| Crystal | Symmetry | Case | Theory | Remark | Result |
|---|---|---|---|---|---|
| BiZr9Te17 | P3m1 | - | DFT (r2SCAN) | - | volume 32.1 Å³ per atom |
| ordered In₀.₅Al₀.₅N | P1 | - | r2SCAN+rVV10 | - | density 5.55 g/cm³; energy above competing phases 47 meV/atom; cohesive energy 4.86 eV/atom |
| Ta2IrC2 | I4/mmm | - | DFT-PBEsol | - | formation energy -0.54 eV per atom |
| ordered Sr₀.₅Ca₀.₅S | R3̄m | - | DFT (r2SCAN) | - | magnetic moment 0.00 μB per atom |
| Al₈F₄₈InNa₆Rb₁₇ | Fm3̄m | - | DFT (r2SCAN) | - | hole self-trapping energy 1.64 eV; depth of the self-trapped hole's level 3.27 eV |
| ordered Zn₂Ga₀.₅Al₂.₅S₆ | P1 | - | hybrid DFT (HSE06) | - | formation energy -1.05 eV per atom |
| Hf₃InO₁₂Rb₄Sb | P3m1 | - | DFT (r2SCAN) | - | magnetic moment 0.00 μB per atom |
| AuHfNTa | P3̄m1 | - | DFT (r2SCAN) | - | formation energy -0.93 eV per atom |
| Mn3N | P6322 | (11-21) surface | DFT (r2SCAN) | on (11−21), next to Mn | barrier to splitting adsorbed N2 in r2SCAN 0.52 eV; energy of N2's fragments side by side in r2SCAN -2.50 eV; transition-state energy for splitting N2 in r2SCAN -0.22 eV |
| Ba₃Ge₄S | I4/mcm | - | hybrid DFT (HSE06) | - | calculated least direct gap 0.88 eV; calculated band gap with spin-orbit coupling 0.88 eV |
| Bi₂S₁₀Sr₇ | C2 | - | r2SCAN+rVV10 | - | volume 27.9 Å³ per atom |
| CdO₃Ra₂ | C2/c | - | r2SCAN+rVV10 | - | volume 20.2 Å³ per atom |
| Na₂O₆Sr₂ | I2₁3 | - | hybrid DFT (HSE06) | - | calculated band gap 5.13 eV |
| CaNi₄Y | Immm | - | DFT (r2SCAN) | - | calculated band gap 0.00 eV |
| As₃Sc₇Se | P3m1 | - | DFT (r2SCAN) | - | elongation of the equilibrium shape 1.13; flatness of the equilibrium shape 1; mean surface energy of the equilibrium shape 0.89 J/m²; formation energy of a 5 nm particle -0.958 eV per atom; sphericity of the equilibrium shape 0.93 |
| (100) Cd₂O₈Zr₃ surface | C2/m | - | DFT (r2SCAN) | - | surface energy 0.50 J/m² |